First-principles data

formula, space group, system, theory, remark, result
Mg₁₄YSc, P4/mmm, "In dopant on a Mg site (InMg) (next to 8 Mg), x_In = 3.57%", r2SCAN, -, average DOS within approximately ±0.4 eV of the Fermi level 0.494 states/eV per atom
TiPt₂CuAl₂, P2/m, -, r2SCAN, -, average DOS within approximately ±0.4 eV of the Fermi level 0.412 states/eV per atom
BaIrO₃, C2/c, -, HSE06, -, average DOS within approximately ±0.4 eV of the Fermi level 0.356 states/eV per atom
Hf₃Si₂, P4/mbm, "Ga dopant on a Hf site (GaHf) (4-fold site), 1 of 18 replaced", vdW-DF3-opt2, -, average DOS within approximately ±0.4 eV of the Fermi level 0.578 states/eV per atom
LiBa₂Fe₂N₃, C2/c, "C dopant on a N site (CN) (6-fold site), 1 of 12 replaced", r2SCAN, -, average DOS within approximately ±0.4 eV of the Fermi level 0.177 states/eV per atom; net spin magnetic moment per cell 0.027 μB; largest on-site spin moment 2.487 μB
Y₃GaO, Pm-3m, -, r2SCAN+SOC, -, average DOS within approximately ±0.4 eV of the Fermi level 0.581 states/eV per atom
rhombohedral Ni₃C, -, -, LDA, -, average DOS within approximately ±0.4 eV of the Fermi level 0.623 states/eV per atom
La₃GaO, Pm-3m, -, TM, -, average DOS within approximately ±0.4 eV of the Fermi level 0.671 states/eV per atom
CaMg₂Pt, Pnma, -, OFR2, -, average DOS within approximately ±0.4 eV of the Fermi level 0.479 states/eV per atom
Ca₃Mg₇Ag₄, C2/m, "neutral Ca-site vacancy (VCa) (14-fold site), supercell size: 42 atoms", r2SCAN+SOC, -, average DOS within approximately ±0.4 eV of the Fermi level 0.492 states/eV per atom
Ba2Au4AgSi3, C222, "Ge substituting for Si (5-fold site), 1 in 9", r2SCAN, -, average DOS within approximately ±0.4 eV of the Fermi level 0.369 states/eV per atom
AgInSe₂, R-3m, "Sc dopant on an Ag site (ScAg), x_Sc = 14.3%", LDA, -, average DOS within approximately ±0.4 eV of the Fermi level 0.183 states/eV per atom
Ta₄WRu₃, I4/mmm, -, optB88-vdW, -, average DOS within approximately ±0.4 eV of the Fermi level 0.893 states/eV per atom
Zr10NiSnSb4, C2, "neutral Sn-on-Zr antisite (6-fold site), 32-atom cell", r2SCAN, -, average DOS within approximately ±0.4 eV of the Fermi level 0.779 states/eV per atom
Ir₃Pt, P4/mmm, -, r2SCAN, -, average DOS within approximately ±0.4 eV of the Fermi level 1.014 states/eV per atom
RuIr3, Pm-3m, -, PBEsol, -, average DOS within approximately ±0.4 eV of the Fermi level 0.884 states/eV per atom
TaNb4Si3, C2/c, "In substituting for Si (next to 8 Nb and 2 Si), 1 in 12", r2SCAN, -, average DOS within approximately ±0.4 eV of the Fermi level 0.536 states/eV per atom
ZrPdZn₁₁, P-1, -, r2SCAN+D3(BJ)-ATM, -, average DOS within approximately ±0.4 eV of the Fermi level 0.284 states/eV per atom
Ca₅Zn₃, Fmmm, "Ag dopant on a Zn site (AgZn) (site 2 of 3), 1 of 12 replaced", HSE06, -, average DOS within approximately ±0.4 eV of the Fermi level 0.666 states/eV per atom
TaIr, Pmma, "Mn dopant on an Ir site (MnIr) (site 1 of 2), 1 of 12 replaced", PBEsol, -, average DOS within approximately ±0.4 eV of the Fermi level 0.836 states/eV per atom
CV2, P-3m1, "Sn substituting for V, 8.33% Sn", vdW-DF3-opt2, "doubtful: the average over energy may be far from the value at the Fermi level itself, and can even change the other way", average DOS within approximately ±0.4 eV of the Fermi level 0.616 states/eV per atom
BaMg6Ag2, P4/mmm, "neutral Ag vacancy, 36-atom cell", mBEEF, -, average DOS within approximately ±0.4 eV of the Fermi level 0.494 states/eV per atom
YPd2Sn, P63/mmc, "neutral Pd interstitial, 32-atom cell", PBEsol, -, average DOS within approximately ±0.4 eV of the Fermi level 0.505 states/eV per atom
MnPtCu₂, I4/mmm, "Ga dopant on a Cu site (GaCu), x_Ga = 25%", LDA, -, average DOS within approximately ±0.4 eV of the Fermi level 0.415 states/eV per atom; near-EF spin polarization -19.90 %; net spin magnetic moment per cell 7.889 μB; largest on-site spin moment 3.497 μB
Rb₂AcOsO₆, Fm-3m, "Sr dopant on a Rb site (SrRb), 1 of 8 replaced", HISS, "doubtful: the cells may be in different spin or electronic states, so their differences needn't come from the stated change", average DOS within approximately ±0.4 eV of the Fermi level 0.256 states/eV per atom
Y₅PtS₄, I4/mmm, "neutral Pt antisite on the Y site (PtY) (next to 6 S), supercell size: 30 atoms", PBEsol, -, average DOS within approximately ±0.4 eV of the Fermi level 0.462 states/eV per atom
TaCrAlC, P-6m2, -, PBEsol, -, average DOS within approximately ±0.4 eV of the Fermi level 0.625 states/eV per atom; near-EF spin polarization 5.89 %; largest on-site spin moment 0.196 μB
Nb₆Si₅, C2/c, "Zr dopant on a Nb site (ZrNb) (8-fold site), 1 of 24 replaced", OFR2, -, average DOS within approximately ±0.4 eV of the Fermi level 0.528 states/eV per atom
NiZnAs, F-43m, -, HISS, -, average DOS within approximately ±0.4 eV of the Fermi level 0.317 states/eV per atom
HfPd9Sn2, P4/mmm, -, PBEsol, -, average DOS within approximately ±0.4 eV of the Fermi level 0.264 states/eV per atom
Ti₂Ni₃Cu, P-3m1, "neutral Ni antisite on the Ti site (NiTi), supercell size: 36 atoms", r2SCAN, doubtful: a reported test of magnetic order or of stability may not show what is said of it, average DOS within approximately ±0.4 eV of the Fermi level 0.757 states/eV per atom
IrCoNi4Al6, I4mm, "neutral Co-on-Ni antisite (site 1 of 4), 24-atom cell", vdW-DF-cx, -, average DOS within approximately ±0.4 eV of the Fermi level 0.501 states/eV per atom; net spin magnetic moment per cell 0.010 μB; largest on-site spin moment 0.006 μB